Computed values

| crystal | symmetry | case | functional | remark | result |
|---|---|---|---|---|---|
| a-InGaZnO (In:Ga:Zn = 1:1:4) | - | O atom (bonded to 1 Ga and 3 Zn; 3.59 Å from the defect) at interstitial H (charge -1; as H on metal; nearest metals Ga at 1.6 Å, In at 2.2 Å, Zn at 2.5 Å, In at 3.4 Å and Ga at 3.5 Å) | HSE06 on r2SCAN geometries | such values missed their lab check; a learned potential made the glass; usually not the lowest form at this charge; includes a lasting rearrangement of the glass; the sign means little, as η is near 1 | quadrupole coupling C_Q of ¹⁷O -1.48 MHz |
| Si2H6/O-terminated TiN(111), O filling the next N layer, one in three O bearing H | - | not dissociated, surface concentration 1.08E14 cm-2 | r2SCAN+rVV10 | an idealized termination | work function change on adsorption 0.14 eV |
| short-circuited SrMoO3/PbTiO3/SrMoO3 (001) capacitor with a tetragonal P4mm film and SrO-terminated electrodes | - | 17 cation planes thick, ending in TiO2, cubic perovskite SrMoO3 strained to fit the film, abrupt single-domain model, planes counted from the interface that the polarization points away from | r2SCAN+rVV10 | not checked against measurements | density of states at the Fermi level in cation plane 1 0.0055 per eV per cation; density of states at the Fermi level in cation plane 2 0.00033 per eV per cation; density of states at the Fermi level in cation plane 3 0.00015 per eV per cation; density of states at the Fermi level in cation plane 4 1.5e-05 per eV per cation; density of states at the Fermi level in cation plane 5 2.6e-05 per eV per cation; density of states at the Fermi level in cation plane 6 4.5e-05 per eV per cation |
| dissociative ionization of gaseous SiFI2 into SiI2 + F⁺ + 2 e⁻ by electron impact | - | - | PBE0-D3(BJ)//ωB97X-D3(BJ) | not checked against measurements | thermochemical threshold energy at 0 K 22.11 eV |
| La2C3 | I-43d | r2SCAN structure | PBEsol | - | product ρλ of resistivity and mean free path (constant mean free path) 43.3 ×10⁻¹⁶ Ω m² |
| Si-N bond breaking by H2O in the water-solvated Si(CH3)(NH2)2-NHSiH3 cluster model of SiCN | - | associative pathway in pure water, 3 extra explicit H2O | PBE0-D3(BJ)/SMD//B3LYP-D4 | this method missed its lab check; the change with temperature is unreliable; ωB97M-V's Si-N barriers are far below those from measured etch rates | log10 of the Eyring rate per bond in s⁻¹ (80 °C, in pure water) 0.9; log10 of the Eyring rate per bond in s⁻¹ (160 °C, in pure water) 1.5 |
| a-InGaZnO (In:Ga:Zn = 4:2:3) | - | O atom (bonded to 2 In and 1 Zn; to 2 In and 2 Zn without the defect; 2.71 Å from the defect) at an O vacancy holding one H (charge +1; as H on metal; the missing O was bonded to 2 In and 2 Zn; nearest metals In at 2.0 Å, Zn at 2.2 Å, In at 2.3 Å, Zn at 2.6 Å and In at 3.4 Å) | r2SCAN | such values missed their lab check; a learned potential made the glass | quadrupole coupling C_Q of ¹⁷O 4.11 MHz; field-gradient asymmetry η 0.12 |
| C | Fd-3m, #227 | B-vacancy complex (V_C–B_C), charge 0, spin 1/2, about Cs symmetry, nucleus: C with 3 C at 1.49 to 1.51 Å, with the most spin, mean of 2 alike | DD-PBE0 on HSE06 geometries | may be spin-contaminated | isotropic ¹³C hyperfine coupling a 175 MHz; axial ¹³C hyperfine coupling b (A∥ = a + 2b) 51.6 MHz; net spin on the atom (in its Voronoi cell) 0.485 electrons |